Simulation summary

| Compound | Space group | Case | Theory | Remark | Result |
|---|---|---|---|---|---|
| rutile TiO<sub>2</sub> | - | Os<sub>Ti</sub> defect, charge -1, spin 1/2, about C2h symmetry, nucleus: Ti with 6 O at 1.87 to 2.05 Å, 2.84 Å from the atom with the most spin, mean of 2 alike | HSE | not checked against measurements | e²qQ/h of ⁴⁷Ti 12.3 MHz; η<sub>EFG</sub> 0.83 |
| w-AlN | - | H<sub>i</sub>–Ti<sub>Al</sub> center, charge -1, spin 1/2, about Cs symmetry, nucleus: Ti with 1 H at 1.73 Å and 4 N at 1.99 to 2.13 Å, part of the defect and with the most spin | HSE | not checked against measurements | e²qQ/h of ⁴⁷Ti -58.0 MHz; η<sub>EFG</sub> 0.13 |
| ferroelectric orthorhombic HfO<sub>2</sub> | - | Ti<sub>Hf</sub>–Si<sub>Hf</sub> center, charge -3, spin 3/2, about C1 symmetry, nucleus: Ti with 7 O at 2.19 to 2.40 Å, part of the defect and with the most spin | PBEsol on HSE06 geometries | not checked against measurements; a state with opposed spins is lower; the ground state is unsure; the electron may be partly the host's own | e²qQ/h of ⁴⁷Ti -24.0 MHz |
| tetragonal SrTiO<sub>3</sub> | I4/mcm | Rh<sub>Ti</sub> defect, charge +1, spin 1, about C1 symmetry, nucleus: Ti with 6 O at 1.85 to 2.14 Å, 3.99 Å from the atom with the most spin, mean of 2 alike | PBEsol on HSE06 geometries | not checked against measurements; some of the distortion may be the host's own | e²qQ/h of ⁴⁷Ti 20.4 MHz |